First-principles data

1. hexagonal GaN, Ga-site Ru, charge -1, spin 2, about Cs symmetry, nucleus: Ga with 4 N at 1.90 to 1.97 Å, 3.16 Å from the atom with the most spin, mean of 2 alike: HSE (remark: the ground state is unsure; the isotropic part lacks core polarization) gallium-69 hyperfine parameter along the principal axis of weakest coupling 6.68 MHz, intermediate-magnitude principal value of the ⁶⁹Ga hyperfine tensor 7.90 MHz, largest-magnitude principal value of the ⁶⁹Ga hyperfine tensor 9.34 MHz